DFT results

rhombohedral ScSbSe2Te in R3m, rhombohedral | PBE+D3(BJ) | lattice constant a 3.983 Å | lattice constant c 28.62 Å | density 5.728 g/cm³ | mean distance to the nearest neighbour 2.791 Å
tetragonal niobium nitride in I4_1md, tetragonal | DFT (PBEsol) (remark: doubtful: the gap is so narrow that the bands may be inverted) | hole mass (harmonic mean over directions) 0.849 m_e
orthorhombic ScGeGaTe4 in F222, orthorhombic, using the ScGeSbTe4 cell parameters | DFT (PBEsol) | density of states within about 0.2 eV of the Fermi level 0.574 states/eV per atom
monoclinic Ge3Si3N8 in Pm, monoclinic, +3% biaxial strain in (100), no Poisson relaxation | PET-MAD-S 1.6+D3(BJ) (machine-learned potential) | energy relative to the unstrained cell 31.48 meV/atom | mean in-plane stress, positive in tension 14.10 GPa